* Sc4IrPt2 (space group R-3m): r²SCAN E_f -1.2 eV per atom